DFT results

According to r2SCAN+rVV10, C$_5$H$_2$N$_4$ (Pca2$_1$) has a VB1–VB2 splitting of 0.00 eV.
At the DFT-r2SCAN level, K$_3$Mo$_2$O$_6$F$_3$ (P6$_3$/mmc) shows a VB1–VB2 splitting of 0.00 eV.
At the DFT-r2SCAN level, CsKNa$_2$Li$_{12}$Si$_4$O$_{16}$ (I4/m) shows a VB1–VB2 splitting of 0.01 eV.
At the r2SCAN+rVV10 level, ZnInAsSe (R3m) shows a VB1–VB2 splitting of 0.00 eV.
According to DFT-r2SCAN, Ca3Th2HfP6 (C2/m) has a VB1–VB2 splitting of 0.00 eV.
At the DFT-r2SCAN level, beta-dibarium titanate shows a VB1–VB2 splitting of 0.03 eV.
According to r2SCAN+rVV10, CsRbTl$_2$Cl$_8$ (I-4) has a VB1–VB2 splitting of 0.00 eV.
According to DFT-r2SCAN, Ca$_6$Si$_2$NF (Fm-3m) has a VB1–VB2 splitting of 0.00 eV.
According to DFT-r2SCAN, KSmPdO3 (C2/m) has a VB1–VB2 splitting of 0.00 eV.
According to r2SCAN+rVV10, C$_6$H$_7$NO$_6$S$_2$ (P-1) has a VB1–VB2 splitting of 0.00 eV.
According to r2SCAN+rVV10, C$_9$H$_6$O$_4$ (P2$_1$/c) has a VB1–VB2 splitting of 0.00 eV.
At the DFT-r2SCAN level, Ca3Be2TiSi2As6O20 (P-3c1) shows a VB1–VB2 splitting of 0.21 eV.
At the DFT-r2SCAN level, Ag$_2$PdF$_4$ (I4/mmm) shows a VB1–VB2 splitting of 0.01 eV.
At the r2SCAN+rVV10 level, C$_{10}$H$_{17}$NO (P-1) shows a VB1–VB2 splitting of 0.03 eV.
At the DFT-r2SCAN level, LaAs2 (Cc) shows a VB1–VB2 splitting of 0.10 eV.
According to DFT-r2SCAN, BaSb$_2$O$_6$ (barium metaantimonate) (P-31m) has a VB1–VB2 splitting of 0.01 eV.